With r2SCAN, we obtain for O₁₂SnV₄(100) in C2 (top layer 2 O (out of 3 O), then O, O, V, V, O (out of 3 O) and O, from the bulk band edges) an electron affinity of 6.58 eV.
With DD-RSH-CAM, we obtain for Li on Zn's site in Y2ZnS4 in Pnma (remark: further charges may be stable) a (+1/-1) charge transition level above the VBM of 0.59 eV and a (+1/-1) charge transition level below the CBM of 3.38 eV.
Calculations on the (010) surface of YO(NO3) in Pcca (ending in O over N) with r2SCAN+rVV10 yield a surface energy of 0.18 J m⁻².
With r2SCAN+rVV10, we obtain for C₁₇H₁₄CuN₅S in P-1 a stacking period per layer in the parent crystal of 3.91 Å and a min. interlayer contact length of 2.25 Å.
Calculations on GaS₅Sr₂Y(010) in Cmc2₁ (top layer S, then S) with r2SCAN yield a perpendicular relaxation of the outermost sulfur atoms away from the slab's central plane of -0.12 Å.
Calculations on Co on the Mo site in ErFMoO₄ in P2₁/c with r2SCAN with HSE06 band edges (remark: 4f levels left out) yield a (-2/-3) charge transition level above the VBM of 4.55 eV and a (-2/-3) charge transition level below the CBM of 0.69 eV.
Calculations on the F–Ge complex (Fᵢ–Ge_Ga) in wurtzite GaN in P6₃mc with HSE06 (remark: F_i can rearrange into a lower defect) yield a binding energy for Fermi level at the valence band maximum (energy cost of separating the pair) of -0.56 eV, a binding energy for Fermi level in the middle of the gap (energy cost of separating the pair) of 0.48 eV, a binding energy for Fermi level at the conduction band minimum (energy cost of separating the pair) of 0.48 eV and a binding energy for neutral defects (energy cost of separating the pair) of 3.00 eV.
With r2SCAN with HSE06 band edges, we obtain for Zr on the Bi site in Bi₂O₇Pt₂ pyrochlore (in equilibrium with the phases into which the crystal would decompose) (remark: further charges may be stable) a defect formation energy E^f for a mid-gap Fermi level of 0.83 eV.